First-principles data

We ran r2SCAN on Fe4CsSb12 in Im-3, No. 204 and found that its magnetic moment is 0.00 μB per atom. When NaKO in P-43m, No. 215 is calculated with r2SCAN, the magnetic moment is 0.00 μB per atom. When Co2HgO4 in Pmma, No. 51 is calculated with PBE, the magnetic moment is 0.00 μB per atom. When RhSc3Si3 in C2/m, No. 12 is calculated with r2SCAN, the magnetic moment is 0.00 μB per atom. We ran r2SCAN on Fe4Ta7Si2C7 in I4/mmm, No. 139 and found that its magnetic moment is 0.00 μB per atom. When Ni9Ti8Si2 in P-6m2, No. 187 is calculated with r2SCAN, the magnetic moment is 0.00 μB per atom. We ran r2SCAN on MnLi2S2 in I212121, No. 24 and found that its magnetic moment is 0.00 μB per atom. We ran rev-vdW-DF2 on SnNa2GeF6 in Pm, No. 6 and found that its magnetic moment is 0.00 μB per atom.